First-principles data

| compound | system | functional | remark | onset of the O K-edge absorption (where the cross-section reaches 0.25 Mb) [eV] | centroid of the O K-edge absorption (over 528 to 548 eV) [eV] | peak energy of the O K-edge absorption (1st of 3 peaks) [eV] | peak energy of the O K-edge absorption (2nd of 3 peaks) [eV] | peak energy of the O K-edge absorption (3rd of 3 peaks) [eV] |
|---|---|---|---|---|---|---|---|---|
| amorphous oxide of Ga and Zn in the atomic ratio 2:1 | O atom (neighbours Ga at 1.83 Å (which has 4 O), Ga at 1.91 Å (4 O), Zn at 1.93 Å (4 O)), defect-free, melt-quenched sample 2, broadened by 1 eV, energy scale aligned to the experimental peak of ZnO | LAK with a full core hole on r2SCAN geometries | such values missed their lab check; a learned potential made the glass | 532.53 | 538.56 | 535.1 | 537.8 | 540.3 |